low-density amorphous InGaZnO4 (5.53 g/cm³), O atom (of a hydroxyl; neighbours Zn at 1.93 Å (which has 4 O), Zn at 1.98 Å (5 O); H at 0.973 Å; 0.97 Å from the defect) at interstitial H (charge -1; as a hydroxyl; nearest metals Zn at 2.4 Å, Zn at 2.6 Å, In at 2.8 Å, Zn at 3.2 Å and In at 3.3 Å) | r2SCAN meta-GGA (remark: not checked against measurements; a learned potential made the glass; metals trap two of the electrons, and in HSE06 such forms are almost never as stable as charge +1; without the cell's charged background, about 0.2 eV higher per unit of positive charge; with the core hole its sign may differ) | initial-state O 1s binding-energy shift (relative to its element's mean in the defect-free film): -0.03 eV | initial-state O 1s binding-energy shift (relative to the same atom without the defect): 0.33 eV
amorphous InGaZnO_x (In/Ga/Zn molar ratio 1/3/2), O atom (bonded to 2 In and 1 Ga; 3.48 Å from the defect) at interstitial H (charge +1; as a hydroxyl; nearest metals Ga at 2.5 Å, Ga at 2.6 Å, In at 2.9 Å, In at 3.3 Å and Zn at 3.5 Å) | r2SCAN meta-GGA (remark: not checked against measurements; a learned potential made the glass; without the cell's charged background, about 0.2 eV higher per unit of positive charge; with the core hole its sign may differ) | initial-state O 1s binding-energy shift (relative to its element's mean in the defect-free film): 0.01 eV | initial-state O 1s binding-energy shift (relative to the same atom without the defect): -0.04 eV
amorphous InGaZnO_x (In/Ga/Zn molar ratio 4/2/3), O atom (bonded to 2 In, 1 Ga and 1 Zn; 3.47 Å from the defect) at interstitial H (charge -1; as a hydroxyl; nearest metals In at 2.6 Å, In at 2.7 Å, In at 2.8 Å, In at 2.8 Å and Zn at 3.1 Å) | r2SCAN meta-GGA (remark: not checked against measurements; a learned potential made the glass; it may ionize in a larger cell; metals trap two of the electrons, and in HSE06 such forms are almost never as stable as charge +1; includes a lasting rearrangement of the glass; without the cell's charged background, about 0.2 eV higher per unit of positive charge; with the core hole its sign may differ) | initial-state O 1s binding-energy shift (relative to its element's mean in the defect-free film): 0.49 eV | initial-state O 1s binding-energy shift (relative to the same atom without the defect): -0.04 eV
amorphous In-Ga-Zn oxide (In:Ga:Zn = 2:1:1), O atom (bonded to 2 In, 1 Ga and 1 Zn; 3.19 Å from the defect) at an O vacancy holding one H (charge +1; as H on metal; the missing O was bonded to 1 In, 1 Ga and 2 Zn; nearest metals In at 1.9 Å, Zn at 2.0 Å, Zn at 2.1 Å, Ga at 2.2 Å and Ga at 3.6 Å) | r2SCAN meta-GGA (remark: not checked against measurements; a learned potential made the glass; without the cell's charged background, about 0.2 eV higher per unit of positive charge; with the core hole its sign may differ) | initial-state O 1s binding-energy shift (relative to its element's mean in the defect-free film): 0.41 eV | initial-state O 1s binding-energy shift (relative to the same atom without the defect): 0.04 eV